crystal, space group, theory, polycrystalline shear modulus in the Voigt-Reuss-Hill approximation [GPa], Young's modulus (Voigt–Reuss–Hill average) [GPa], single-crystal elastic constant C11 [GPa], single-crystal elastic constant C12 [GPa], single-crystal elastic constant C13 [GPa], single-crystal elastic constant C33 [GPa]
Co5Lu, P6/mmm, PET-OMat-S (machine-learned potential), 55.22, 145.0, 196.3, 92.37, 85.68, 245.1